First-principles data

formula & system & method & remark & harmonic vibrational frequency [1/cm] \\
\hline
a-SiO$_2$ terminated by OH at an areal density of 4.1 nm⁻² & band of the bend of OH bonded to Si (mixed with the Si-O stretch of OH bonded to Si; motion of the slab's own bonds; the higher in wavenumber of 2 such; one mode per cell) at the reacting site after the step O-H* + HfCl4 → O-HfCl3* + HCl, 1.5 nm² cell & rev-vdW-DF2 & such values missed their lab check in r2SCAN+rVV10; one small patch, and a learned potential made the glass; the product may have lower forms & 965 \\